Computed values

PBE gives tetragonal VTaO5 [No. 107] a density of 4.293 g/cm³, a mean distance to the nearest neighbour of 1.810 Å, a lattice constant a of 5.124 Å, a lattice constant c of 9.190 Å and a mean distance from the V site to its 5 nearest neighbours of 1.803 Å.